Simulation summary

## gas-phase ion-pair formation e⁻ + Y(NH2)(OiPr)2 → Y(OiPr)2⁺ + NH2⁻ + e⁻
r2SCAN-D4//ωB97X-D3(BJ) results
remark: not checked against measurements
0 K thermochemical threshold energy: 8.57 eV

## gas-phase dissociative ionization e⁻ + PtCl2(cod) → PtCl2⁺ + cod + 2 e⁻, cod: 1,5-cyclooctadiene
ωB97M-V//ωB97X-D3(BJ) results
remark: not checked against measurements
0 K thermochemical threshold energy: 13.89 eV

## dissociative ionization of gas-phase Sn(GeH3)Cl3 by electron impact to give Sn(GeH3)Cl2⁺ + Cl + 2e⁻
CCSD(T)//ωB97X-D3(BJ) results
remark: not checked against measurements
0 K thermochemical threshold energy: 11.24 eV

## gas-phase dissociative ionization e⁻ + SbCl2(OSiMe3) → SbCl2 + OSiMe3⁺ (rearranged) + 2 e⁻
r2SCAN-D4//ωB97X-D3(BJ) results
remark: not checked against measurements
0 K thermochemical threshold energy: 9.82 eV

## gas-phase dissociative ionization e⁻ + AsMe2(NHtBu) → AsMe2 + NHtBu⁺ (rearranged) + 2 e⁻
ωB97M-V//ωB97X-D3(BJ) results
remark: not checked against measurements
0 K thermochemical threshold energy: 7.63 eV

## gas-phase dissociative ionization e⁻ + Bi(NMe2)2 → Bi(NMe2) + NMe2⁺ (rearranged) + 2 e⁻
r2SCAN-D4//ωB97X-D3(BJ) results
remark: not checked against measurements; a ground state's spin is unsure
0 K thermochemical threshold energy: 7.27 eV

## gas-phase dissociative electron attachment e⁻ + InMe2(OAc) → InMe2⁻ + OAc
CCSD(T)//ωB97X-D3(BJ) results
remark: not checked against measurements
0 K thermochemical threshold energy: 3.39 eV

## the gas-phase dissociative electron attachment e⁻ + Nb(SiH3)Cl4 → Nb(SiH3)Cl3 + Cl⁻
CCSD(T)//ωB97X-D3(BJ) results
remark: not checked against measurements
0 K thermochemical threshold energy: -0.18 eV

## gas-phase dissociative electron attachment e⁻ + MgCp(OtBu) → Mg(OtBu) + Cp⁻
ωB97M-V//ωB97X-D3(BJ) results
remark: not checked against measurements
0 K thermochemical threshold energy: 1.81 eV

## gas-phase dissociative ionization e⁻ + HfCl2(NEtMe) → HfCl(NEtMe) + Cl⁺ + 2 e⁻
CCSD(T)//ωB97X-D3(BJ) results
remark: not checked against measurements; the spin-orbit correction may lower a closed shell slightly too much
0 K thermochemical threshold energy: 17.95 eV

## the gas-phase dissociative ionization e⁻ + MnCp(CO)(PF3) → MnCp(CO)⁺ + PF3 + 2 e⁻
ωB97M-V//ωB97X-D3(BJ) results
remark: not checked against measurements; a ground state's spin is unsure
0 K thermochemical threshold energy: 6.95 eV

## gas-phase dissociative electron attachment e⁻ + S(NMe2)2 → S(NMe2) + NMe2⁻
PBE0-D3(BJ)//ωB97X-D3(BJ) results
remark: not checked against measurements
0 K thermochemical threshold energy: 1.56 eV